First-principles data

Ir(111), with a quarter layer of O in fcc hollows (2×2), surface Ir atom (bonded to 9 Ir, and to O of the adsorbate; 1.2 Å below the adsorbate-free surface's top heavy atom) beside intact adsorbed acetylacetone (enol), coverage 0.98 per nm²
functional: RPBE ΔSCF on r2SCAN+rVV10 geometries
remark: its lab check passed, but had no case like this; a bond of the surface opens
core-level Ir 4f7/2 binding energy (from the Fermi level, calibrated to one measured line): 60.81 eV
core-level Ir 4f7/2 binding-energy shift (relative to the substrate's own line): 0.00 eV